Calculated properties

Q: What does r2SCAN meta-GGA give for an O atom (bonded to 2 In and 1 Ga; to 3 In and 1 Ga without the defect; 2.87 Å from the defect) at an O vacancy holding one H (charge -1; as H on metal; the missing O was bonded to 2 In and 1 Ga; nearest metals In at 1.6 Å, In at 2.0 Å, In at 2.9 Å, In at 3.5 Å and Ga at 3.5 Å) in low-density amorphous InGaZnO₄ (5.24 g/cm³) (remark: such values missed their lab check; a learned potential made the glass; metals trap two of the electrons, and in HSE06 such forms are almost never as stable as charge +1)?
A: The ¹⁷O C_Q is 4.43 MHz and the quadrupolar asymmetry parameter ηQ is 0.30.

Q: What does optB88-vdW//r²SCAN+rVV10 give for MoOCl4 adsorbed on a full inhibitor layer of acetic acid (bound by AcOH + OH* → C2H3O2* + H2O; 3.4 per nm²) on a-SiO₂ (4.1 OH/nm²) (1.45 nm² supercell) (remark: not checked against measurements; one patch of a glass that a learned potential made; the slab has a lower form)?
A: The molecular ΔE_ads (negative for binding) is -1.11 eV.